DFT results

At the r2SCAN+rVV10 level, rhombohedral TlBiSe2 (thallium bismuth diselenide) (space group No. 166) shows a net moment of 0.00 μB per atom.
At the DFT (r2SCAN) level, orthorhombic CsAsTeO6 (space group No. 74) shows a net moment of 0.00 μB per atom.
At the DFT (r2SCAN) level, tetragonal FePt2 (space group No. 141) shows a net moment of 1.34 μB per atom.
According to r2SCAN+U, monoclinic K2Mo3O10 (dipotassium trimolybdate) (space group No. 15) has a net moment of 0.00 μB per atom.
According to DFT (r2SCAN), tetragonal FeCuZn (space group No. 129) has a net moment of 0.00 μB per atom.
At the DFT (r2SCAN) level, Fe2Co13 (space group I4/mmm) shows a net moment of 2.05 μB per atom.
According to DFT (r2SCAN), orthorhombic Sc3Co2Ga9 (space group No. 71) has a net moment of 0.00 μB per atom.
At the DFT (r2SCAN) level, orthorhombic Ca3AlAs3 (space group No. 62) shows a net moment of 0.00 μB per atom.
At the DFT (r2SCAN) level, rhombohedral SrAl2As2O7 (space group No. 148) shows a net moment of 0.00 μB per atom.
According to DFT (r2SCAN), tetragonal LaNb4O6 (space group No. 123) has a net moment of 0.00 μB per atom.
At the r2SCAN+U+rVV10 level, monoclinic Sr4V4O11 (space group No. 5) shows a net moment of 0.00 μB per atom.
According to DFT (r2SCAN), D022 TaPd3 has a net moment of 0.00 μB per atom.